{"formula": "Cs2CaBr4 (cesium calcium bromide)", "sg": "I4/mmm", "xc": "hybrid DFT (HSE06)", "computed E_g^dir [eV]": 5.64}
{"formula": "Rb2Li5B7O14", "sg": "Ama2", "xc": "DD-r2SCANH with spin-orbit coupling", "smallest vertical gap relative to the band gap E_g, both from DD-r2SCANH [eV]": 0.26}